Calculated properties

bcc iron (Im-3m), -3.6% axial strain in the [001] direction by PBE -> electronic density of states near the Fermi level (within about 0.2 eV) 0.934 states/eV per atom, average Fermi velocity 4.204 10⁵ m/s, spin polarization P close to the Fermi level 43.45 %, largest on-site spin moment 2.103 μ_B [experimental value: unstrained Fe (Im-3m): ordered moment 2.18 μB (for Fe, spin moment, 3d plus 4s, neutron diffraction)]
platinum silicide (PtSi) (P2_13) by MS2 -> electronic density of states near the Fermi level (within about 0.2 eV) 0.222 states/eV per atom
ruthenium cobalt silicide RuCo3Si4 (R3), under biaxial strain of -2% in the (0001) plane by PBEsol -> electronic density of states near the Fermi level (within about 0.2 eV) 0.561 states/eV per atom, spin polarization P close to the Fermi level -33.39 %, largest on-site spin moment 0.266 μ_B
rutile WO2 (P42/mnm) by PBEsol -> electronic density of states near the Fermi level (within about 0.2 eV) 0.270 states/eV per atom